First-principles data

SbNbTe4 in P2/m, Sn substituting for Nb, 1 in 4 by MACE-MPA-0 (machine-learned potential) (remark: doubtful: it relaxed to a cell whose proportions differ from the given one's by over 8%) -> ΔE$_{sub}$ 0.49 eV
Y3In2Al2GaN8 in Cm, Ti substituting for Y (site 3 of 3), 1 in 6 by PBE (remark: doubtful: it includes the strain energy of another functional's geometry) -> ΔE$_{sub}$ 0.15 eV
α-Fe, substitutional Co, 1/32 substitution by LDA -> ΔE$_{sub}$ 0.09 eV
CaLi$_2$ in I4$_1$/amd, tetragonal, Na on the Ca site, 1/8 substitution by PET-MAD-S 1.6 (machine-learned potential) -> ΔE$_{sub}$ 0.19 eV
LiBeIrCu in F-43m, cubic, Pt on the Cu site, 1/8 substitution by RPBE (remark: doubtful: it includes the strain energy of another functional's geometry) -> ΔE$_{sub}$ -0.90 eV
PbCdSeTe in R3m, rhombohedral, Sb on the Se site, 1/7 substitution by LDA (remark: doubtful: it includes the strain energy of another functional's geometry) -> ΔE$_{sub}$ 1.26 eV
Bi4Sb2STe8 in P-1, Ge substituting for Bi (next to 2 S and 4 Te), 1 in 8 by LDA (remark: doubtful: it includes the strain energy of another functional's geometry) -> ΔE$_{sub}$ 0.63 eV
CuPt-ordered InAlP2 in R3m, Zn substituting for In, 1 in 7 by PBEsol (remark: doubtful: it includes the strain energy of another functional's geometry) -> ΔE$_{sub}$ 0.52 eV
FeSi-type RuSi, Sb on the Si site, 1/16 substitution by PET-OMAD-S (machine-learned potential) -> ΔE$_{sub}$ 2.04 eV
Hf$_2$Ti$_5$N$_7$ in P-1, triclinic, Bi on the Ti site (site 3 of 3), 1/10 substitution by PBE (remark: doubtful: it includes the strain energy of another functional's geometry) -> ΔE$_{sub}$ 8.38 eV
Ni$_5$Au$_7$AgIn$_3$ in Amm2, orthorhombic, Ga on the In site (next to 10 Au and 2 Ni), 1/6 substitution by PET-OMAD-S (machine-learned potential) -> ΔE$_{sub}$ -0.06 eV
C15 CaRh$_2$, Pt on the Rh site, 1/16 substitution by r2SCAN+rVV10 -> ΔE$_{sub}$ -1.07 eV
ordered Ta$_3$Sn$_{0.5}$Ge$_{0.5}$ in Pm-3, cubic, Si on the Ge site, 1/4 substitution by PET-OMAD-S (machine-learned potential) -> ΔE$_{sub}$ -0.34 eV
ThRu$_2$Ge$_2$ in I4/mmm, tetragonal, Bi on the Ge site, 1/10 substitution by r2SCAN+SOC (remark: doubtful: it includes the strain energy of another functional's geometry) -> ΔE$_{sub}$ 2.09 eV
WMo3S8 in P-6m2, As substituting for S (site 4 of 4), 1 in 24 by rVV10 -> ΔE$_{sub}$ 2.16 eV
MnNbO$_4$ in Cmmm, orthorhombic, W on the Nb site, 1/6 substitution by WC (remark: doubtful: it includes the strain energy of another functional's geometry) -> ΔE$_{sub}$ 1.99 eV